InP (P-6m2)
functional: RPA@r2SCAN
energy of formation: 0.13 eV/atom
measured: InP (cubic, F-43m): formation enthalpy = -85 kJ/mol

Al3GaN3P (Cm)
functional: r2SCAN+SOC
energy of formation: -0.90 eV/atom